Computed values

Li2In3Ge3 (P63cm) | DFT-PBEsol | ΔH_f: -0.12 eV per atom
TlMo3Te3 (P63/m) | r²SCAN+rVV10 | bulk modulus: 43 GPa
Ag2BeSiO4 (I-4) | DFT-PBEsol | density: 5.99 g/cm^3 | E_hull (compound itself excluded from the hull): 48 meV atom⁻¹
AgScSe2 (Fd-3m), temperature: 300, bands: hse06, carriers: holes, doping: 19 | perturbation theory (r²SCAN) | optical dielectric constant (AMSET input): 9.4